| compound | space group | system | theory | remark | result |
|---|---|---|---|---|---|
| Ti2TaMo6 | C2/m | (100) surface, 7.7 Å film | r2SCAN meta-GGA | - | surface energy per unit area 2.98 J/m² |
| ordered Mg0.25Zn0.75Pd | #123 | - | WC | doubtful: it includes the strain energy of another functional's geometry | enthalpy of formation -0.62 eV atom⁻¹ |